With DFT (PBEsol), we obtain for the PtTe(10$\bar{1}$1) surface (space group R$\bar{3}$m, no. 166) (6.8 Å film) a N(E) within ~0.2 eV of E$_F$ of 0.448 states/eV per atom.